Calculated properties

The (100) surface of MnP-type FeP (Pnma) (5.1 Å film) was studied in r2SCAN (remark: not the ground state), where its net magnetic moment μ equals 0.8 Bohr magnetons per atom.